Computed values

| Compound | System | Functional | Remark | Result |
|---|---|---|---|---|
| a free-standing (100) film of 6 cation layers cut from β (C2/m) Ga2O3 | indexed on a 12.2 × 3.0 × 5.8 Å cell, 2×1 cell, bare, doped with 2 Zn for Ga and 1 O vacancy per 35 Å² cell, dopants in the middle layers | r²SCAN on r²SCAN+rVV10 geometries | not checked against measurements | solution energy (taking up wurtzite ZnO and giving off β-Ga2O3) 0.859 eV per Zn; vacuum-level step change abs(ΔE_vac(doped) − ΔE_vac(undoped)) 0.12 eV |
| substrate-free Hf₀.₅Zr₀.₅O₂ film with a thickness of 6 cation layers, cut parallel to the (100) plane of the polar Pca21 crystal | polar along c, Hf and Zr alternating plane by plane, 1×2 supercell, clean, 1 Zn replacing Hf and 1 missing O per 51 Å² cell, dopants placed in the subsurface cation layer of the face that had the lower vacuum level prior to doping | PBEsol on r²SCAN+rVV10 geometries | not checked against measurements | Zn solution energy with wurtzite ZnO as source and monoclinic HfO₂ as sink 0.816 eV per Zn; Δ(ΔE_vac) on doping (higher minus lower vacuum-level face of the undoped film) -0.35 eV |
| a free-standing (110) film of 6 cation layers cut from rutile (P42/mnm) TiO2 | 2×1 cell, bare, doped with 1 Zn for Ti and 1 O vacancy per 38 Å² cell, dopants in the outermost cation layer | r²SCAN+rVV10 | not checked against measurements | solution energy (taking up wurtzite ZnO and giving off rutile TiO2) 1.250 eV per Zn; dopant-induced shift in the vacuum-level step ΔE_vac (dopant side minus far side) -0.37 eV |